Computed values

According to r2SCAN, Ga2AlP3 in I-4m2 (-0.75% biaxial strain in the (001) plane) (remark: without LO-TO splitting) has a maximum zone-center phonon frequency (no LO-TO splitting) of 460 cm^-1.

According to HSE06, 6H-silicon carbide (P = 5 GPa) has a calculated bandgap energy of 2.94 eV. When SiC (6H, P63mc) at ambient pressure is measured, the band gap is 3.0 eV (300 K).